| Crystal | Space group | Method | Volume [Å3/atom] |
|---|---|---|---|
| orthorhombic GaNi5Fe2 | Fmmm, No. 69 | r²SCAN | 11.2 |